Computed values

With r2SCAN meta-GGA, we obtain for AgPbSF (space group P4/nmm, no. 129) a Pb–F nearest-neighbor distance of 2.53 Å and an Ag–S nearest-neighbor distance of 2.69 Å.
Calculations on HfPd6Ga (space group P4/mmm) with r2SCAN meta-GGA yield a Pd–Ga nearest-neighbor distance of 2.75 Å, a nearest-neighbour Pd–Pd distance of 2.75 Å and a Hf–Pd nearest-neighbor distance of 2.80 Å.